At the PET-MAD-S 1.6 (machine-learned potential) level, a Pd2InSb(001) slab (P2_1/c, no. 14) (film 15.4 angstroms in thickness) shows a surface energy of 1.16 J/m2. According to PET-OMat-S (machine-learned potential), a Hf5MnRh4(101) slab (P4/mmm, no. 123) (film 9.4 angstroms in thickness) has a surface energy of 2.11 J/m2. According to SevenNet-0 (machine-learned potential), a Mg4La2PtPd(010) slab (Amm2, no. 38) (film 4.3 angstroms in thickness) has a surface energy of 0.74 J/m2. At the HSE06 hybrid DFT level, a NbNiGe(001) slab (I4/mmm, no. 139) (film 12.9 angstroms in thickness) (remark: doubtful: it includes the strain energy of another functional's geometry) shows a surface energy of 2.08 J/m2. According to DFT-LDA, a LaIr4Ge6(001) slab (I-42m, no. 121) (film 8.9 angstroms in thickness) (remark: doubtful: it includes the strain energy of another functional's geometry) has a surface energy of 1.39 J/m2. According to mBEEF, a La5Ga2(100) slab (C2/c, no. 15) (film 8.0 angstroms in thickness) (remark: doubtful: it includes the strain energy of another functional's geometry) has a surface energy of 0.75 J/m2. According to DFT (PBEsol), the (10-10) surface of BaTlSb (P63mc) (4.2 Å film) has a surface energy of 0.66 J/m2. According to DFT (PBEsol), a CsSnF3(010) slab (Pnma, no. 62) (film 6.8 angstroms in thickness) has a surface energy of 0.21 J/m2. According to DFT (PBEsol), the (10-10) surface of Y3NiSn5 (P-62m) (19.9 Å film) has a surface energy of 0.64 J/m2. At the PET-OMAD-S (machine-learned potential) level, an ordered In0.5Al0.5N(010) slab (Pna2_1, no. 33) (film 6.6 angstroms in thickness) shows a surface energy of 1.82 J/m2. According to r2SCAN meta-GGA, a Mg3RuRh2Sn3(10-10) slab (P-62m, no. 189) (film 13.0 angstroms in thickness) has a surface energy of 1.32 J/m2. At the r2SCAN meta-GGA level, a LaCoO3(001) slab (Pnma, no. 62) (film 5.4 angstroms in thickness) shows a surface energy of 1.43 J/m2.